At the PET-OMAD-S (machine-learned potential) level, Hf5Ga2C3 in R-3m shows a shear modulus (Hill average) of 101.5 GPa, a Young's modulus (Hill average) of 246.4 GPa, an elastic constant C11 of 288.6 GPa, an elastic constant C12 of 79.50 GPa, an elastic constant C13 of 80.37 GPa and an elastic constant C33 of 238.8 GPa.